compound  space group  functional  average effective mass of holes [m_e]
trigonal YCuTe$_2$  P3m1  r2SCAN+rVV10, without spin-orbit coupling, averaged at 300 K, over all directions  0.44
triclinic SrCaTbBiO$_6$  P-1  r2SCAN+rVV10, without spin-orbit coupling, averaged at 300 K, over all directions  3.24
hexagonal CaCd$_4$O$_5$  P-6m2  r2SCAN, averaged at 300 K, over all directions  1.34
hexagonal Al$_4$SiC$_4$  P6$_3$mc  r2SCAN, averaged at 300 K, over all directions  2.45
Ag1 F6 Li1 Si1  P-31c, No. 163  r2SCAN+rVV10, averaged at 300 K  5.44